ZnS [P3m1, #156], p-type carriers
functional: r²SCAN+SOC
Seebeck coefficient at 900 K (doping 1e+18 per cm³): 727 μV/K
Seebeck coefficient at 900 K (doping 1e+19 per cm³): 529 μV/K
Seebeck coefficient at 900 K (doping 1e+20 per cm³): 333 μV/K
Seebeck coefficient at 900 K (doping 1e+21 per cm³): 153 μV/K